Simulation summary

Formula  System  Method  Lattice constant a [Å]  Mean NN distance [Å]  Thickness between the outermost atoms [Å]  Shortest Bi–X distance (X in the first shell) [Å]  Largest Bi–ligand distance in the first coordination shell [Å]
BiSbSeTe2  isolated sheet  PBE  4.284  3.037  7.194  3.057  3.116